Simulation summary

Crystal	Case	Method	Remark	EB(Pd 3d5/2) (EF = 0, calibrated to one experimental line) [eV]	Pd 3d5/2 CLS relative to the substrate component [eV]
Pd(111) (clean surface)	surface Pd atom (bonded to H and 9 Pd; level with the adsorbate-free surface's top heavy atom; one of 5 alike) beside reacted SiH2Cl2 (split into Cl2Si (on Pd) and 2 × H (on Pd)), coverage 0.95 per nm²	RPBE ΔSCF on r2SCAN+rVV10 geometries	its lab check passed, but had no case like this; other products may be lower	335.05	-0.03